When AlGa<sub>3</sub>SbAs<sub>3</sub> in Amm2 is calculated with r2SCAN, the heat of formation is -0.4 eV atom⁻¹.
When VCrPt4 in Pmmm (+1.5% uniaxial strain along [010]) is calculated with r2SCAN (remark: doubtful; without LO-TO splitting), the highest Γ-point phonon frequency is 229 cm^-1.
When GaLaO<sub>2</sub>S in P4mm is calculated with SevenNet-l3i5+D3(BJ) (machine-learned potential), the incompressibility is 93 GPa.
When Al<sub>2</sub>V<sub>6</sub>Nb<sub>3</sub>Ta in R3m is calculated with PET-OMat-S (machine-learned potential), the heat of formation is -0.1 eV atom⁻¹.
When GaPtZr in P6<sub>3</sub>/mmc (+1.5% uniaxial strain along [11-20], other dimensions held) is calculated with r2SCAN, the minimum optical phonon frequency ω<sub>min</sub> at the Γ point (imaginary modes negative) is 39.33 cm^-1.
We ran r2SCAN on Cu<sub>3</sub>Ni in I4/mmm and found that its ρλ figure of merit for basal-plane transport is 8.670 10⁻¹⁶ Ω m² and its bulk resistivity × MFP, c direction is 7.388 10⁻¹⁶ Ω m².
We ran r2SCAN+D3(BJ)-ATM on Ca<sub>4</sub>PBiBrCl in P2/m (remark: doubtful) and found that its relative permittivity ε<sub>r</sub> (electronic contribution, averaged over directions) is 5.806 and its isotropically averaged refractive index n(λ → ∞) is 2.409.
We ran r2SCAN on Zn<sub>3</sub>PbSeTe<sub>3</sub> in Pmm2 and found that its heat of formation is -0.5 eV atom⁻¹.
We ran r2SCAN on Sn<sub>6</sub>CSi<sub>3</sub> in R3m (remark: without LO-TO splitting) and found that its highest Γ-point phonon frequency is 705 cm^-1.
When InAlMgS<sub>4</sub> in P222 is calculated with GW (G0W0 from PBE), the calculated band gap is 3.3 eV.
We ran PBEsol on PtPd2 in Cmcm (-4.5% uniaxial strain along [001]) (remark: without LO-TO splitting) and found that its highest Γ-point phonon frequency is 228 cm^-1.
When wurtzite BeTe in P6<sub>3</sub>mc (+1.5% biaxial strain in the (11-20) plane, other dimensions held) is calculated with GW (G0W0 from r2SCAN), the calculated lowest direct band-gap energy E<sub>dir</sub> is 3.875 eV. In the lab, unstrained BeTe (zinc blende, F-43m) shows a smallest direct gap of 4.1 eV (300 K, optical reflection).
We ran PET-OMAD-S (machine-learned potential) on Nb<sub>4</sub>GeC<sub>2</sub>Sb in P-6m2 and found that its atomic volume is 15 Å3/atom.
When TiZrSe<sub>4</sub> in P2/m (-3% biaxial strain in the (100) plane) is calculated with rVV10, the longest Zr–X distance (X = first-shell neighbor) is 2.683 Å and the lattice strain Δd/d<sub>0</sub> of the (100) planes is 2.123 %.
When Cd<sub>2</sub>Zn<sub>2</sub>KAs<sub>3</sub> in R-3m is calculated with PBEsol, the minimum optical phonon frequency ω<sub>min</sub> at the Γ point (imaginary modes negative) is -31.25 cm^-1.
We ran r2SCAN on Cu2Al2S3Te in C2 (+2.25% biaxial strain in the (100) plane) and found that its E<sub>strain</sub> is 5.426 meV per atom and its mean in-plane stress σ<sub>∥</sub> (positive = tensile) is 1.841 GPa.
When HgMg<sub>2</sub>O<sub>3</sub> in I4/mmm is calculated with PET-OMAD-S (machine-learned potential), the elastic stiffness constant C<sub>44</sub> is 50.24 GPa, the Poisson's ratio ν<sub>H</sub> in the Hill approximation is 0.344, the speed of sound (longitudinal, polycrystalline) is 5.334 km s⁻¹, the shear sound speed (polycrystalline) is 2.603 km s⁻¹ and the Θ<sub>D</sub> (elastic) is 386.4 K.
We ran SevenNet-0 (machine-learned potential) on Mg3GeO in Pm-3m and found that its heat of formation is -1.0 eV atom⁻¹.
When Zn5S3SeTe in R3m is calculated with PET-OMat-S (machine-learned potential), the minimum optical phonon frequency ω<sub>min</sub> at the Γ point (imaginary modes negative) is 34.39 cm^-1.
When SnSr<sub>4</sub>Te<sub>5</sub> in R-3m is calculated with OFR2, the calculated lowest direct band-gap energy E<sub>dir</sub> is 1.604 eV.
We ran PET-MAD-S 1.6 (machine-learned potential) on ordered CdS0.25Se0.25Te0.5 in R3m, rhombohedral and found that its atomic volume is 31 Å3/atom.
We ran HSE06 on PtNb<sub>5</sub> in Cmmm (remark: without LO-TO splitting) and found that its highest Γ-point phonon frequency is 245 cm^-1.
When VTaLa<sub>2</sub>O<sub>8</sub> in I-4m2 is calculated with r2SCAN, the density is 5.554 g/cc, the mean nearest-neighbour (NN) spacing is 1.898 Å, the lattice constant a is 7.529 Å, the lattice parameter c is 6.727 Å, the mean bond length at the V site for 4-fold coordination is 1.721 Å and the mean bond length at the Ta site for 4-fold coordination is 1.851 Å.
When InW<sub>3</sub> in Pm-3n is calculated with r2SCAN, the atomic volume is 17 Å3/atom.